DFT results

Within transition-state theory on rev-vdW-DF2//r²SCAN+rVV10, the reaction [C5H7O2]* + Ru(cymene)(chd) → [C5H7O2]Ru(cymene)* + chd (Ru(cymene)(chd) = (1,3-cyclohexadiene)(p-cymene)ruthenium) at a full inhibitor layer of acetylacetone (enol) (bound by Hacac + NH2* → C5H7O2* + NH3; 3.4 per nm²) on amorphous Si3N4 surface with 4.3 NH2 nm⁻² and 4.3 NH nm⁻² (lateral cell area 1.16 nm², under 10 Pa of gas) (remark: not checked against measurements; its edge-sharing tetrahedra may be unusually reactive; no saddle was found; one patch of a glass that a learned potential made; the products lie above the transition state; the slab has a lower form; with estimated vibrations) is found to have a log10 of the net rate per site in s⁻¹, ignoring competing reactions (150 °C) of -24.6, a log10 of the net rate per site in s⁻¹, ignoring competing reactions (250 °C) of -19.9 and a log10 of the net rate per site in s⁻¹, ignoring competing reactions (350 °C) of -16.7.
Within transition-state theory on HSE06-D3(BJ)//r²SCAN+rVV10, the reaction Ru(C5H5)* + H2 → RuH(C5H5)* + H* (with that H on an atom that held the fragment) on amorphous SiO2 with 4.1 OH per nm², carrying the product of O-H* + RuCp2 → O-Ru(C5H5)* + CpH (lateral cell area 1.45 nm², under 10 Pa of gas) (remark: not checked against measurements; one patch of a glass that a learned potential made; the precursor's own reaction is doubtful; the product can fall back, so it assumes a further step that takes 1 s; the slab has a lower form) is found to have a log10 of the net rate per site in s⁻¹, ignoring competing reactions (150 °C) of -15.9, a log10 of the net rate per site in s⁻¹, ignoring competing reactions (250 °C) of -14.9, a log10 of the net rate per site in s⁻¹, ignoring competing reactions (350 °C) of -14.3 and a log10 of the net rate per site in s⁻¹, ignoring competing reactions (450 °C) of -13.8.
Within transition-state theory on optB88-vdW//r²SCAN+rVV10, the reaction [C2H5O]* + Mo(CO)6 → [C2H5O]Mo(CO)5* + CO at a full inhibitor layer of ethanol (bound by EtOH → C2H5O* + ½ H2; 5.9 per nm²), less one molecule per cell, on Mo (110), bare (lateral cell area 1.54 nm², under 10 Pa of gas) (remark: not checked against measurements; a structure isn't fully relaxed; an upper limit; from a constrained structure, not a true saddle; other bonds change too; the final products' energy is unknown; the reference layer relaxed to a lower form; the true top may be higher; with estimated vibrations) is found to have a log10 of the net rate per site in s⁻¹, ignoring competing reactions (150 °C) of -32.7, a log10 of the net rate per site in s⁻¹, ignoring competing reactions (250 °C) of -24.0 and a log10 of the net rate per site in s⁻¹, ignoring competing reactions (350 °C) of -18.0.
Within transition-state theory on rev-vdW-DF2//r²SCAN+rVV10, the reaction Si(nPr)Cl3 → SiC3H7* + Cl* + Cl* + Cl* (Si(nPr)Cl3 = trichloro(propyl)silane) on W (110), bare (lateral cell area 1.13 nm², under 10 Pa of gas) (remark: this method missed its lab check on sticking probabilities; a higher saddle may lie on the way; an approximate top, which may be no true saddle; with estimated vibrations) is found to have a log10 of the net rate per site in s⁻¹, ignoring competing reactions (150 °C) of 4.2, a log10 of the net rate per site in s⁻¹, ignoring competing reactions (250 °C) of 3.8, a log10 of the net rate per site in s⁻¹, ignoring competing reactions (350 °C) of 3.1 and a log10 of the net rate per site in s⁻¹, ignoring competing reactions (450 °C) of 2.5.